With PBE0-D3(BJ), we obtain for the gas-phase reaction CoCp(CO)(NMe3) → CoCp(NMe3) + CO (remark: a ground state's spin is unsure) a Co-C internuclear distance to the outgoing ligand in the undissociated reactant of 1.782 angstrom, a total Wiberg-Mayer bond order to the leaving ligand of 0.97, a relaxed stretching force constant of the bond being broken of 267 N/m, a net charge on the dissociating ligand in the undissociated reactant from Bader analysis of -0.30 e and a De to unrelaxed fragments of 183 kJ/mol. With PBE0-D3(BJ), we obtain for the gas-phase reaction Co(CO)2(NO)(CNMe) → Co(CO)(NO)(CNMe) + CO (CNMe: methyl isocyanide) a Co-C internuclear distance to the outgoing ligand in the undissociated reactant of 1.794 angstrom, a total Wiberg-Mayer bond order to the leaving ligand of 0.70, a relaxed stretching force constant of the bond being broken of 237 N/m, a net charge on the dissociating ligand in the undissociated reactant from Bader analysis of -0.17 e and a De to unrelaxed fragments of 172 kJ/mol. With PBE0-D3(BJ), we obtain for the gas-phase reaction Co(CO)2(NO)(PMe3) → Co(CO)(NO)(PMe3) + CO a Co-C internuclear distance to the outgoing ligand in the undissociated reactant of 1.775 angstrom, a total Wiberg-Mayer bond order to the leaving ligand of 0.74, a relaxed stretching force constant of the bond being broken of 263 N/m, a net charge on the dissociating ligand in the undissociated reactant from Bader analysis of -0.22 e and a De to unrelaxed fragments of 192 kJ/mol. Calculations on the gas-phase reaction CoCp(CO)(PH3) → CoCp(PH3) + CO with PBE0-D3(BJ) yield a Co-C internuclear distance to the outgoing ligand in the undissociated reactant of 1.707 angstrom, a total Wiberg-Mayer bond order to the leaving ligand of 1.07, a relaxed stretching force constant of the bond being broken of 378 N/m, a net charge on the dissociating ligand in the undissociated reactant from Bader analysis of -0.27 e and a De to unrelaxed fragments of 168 kJ/mol.